First-principles data

Formula	Case	Method	Remark	Result
diffusion of the pair of substitutional Cu and a vacancy on Si sites along the Σ11 (113)[1-10] symmetric tilt grain boundary in fluorite NiSi2	-	PBEsol	not checked against measurements	defect segregation energy, E_seg, from the NiSi2 bulk to the boundary (negative for attraction) 0.22 eV
the gas-phase dissociative ionization e⁻ + BCl2(dmae) → BCl(dmae)⁺ + Cl + 2 e⁻	dmae: 2-dimethylaminoethoxo	CCSD(T)//ωB97X-D3(BJ)	not checked against measurements	thermochemical threshold at 0 K 9.43 eV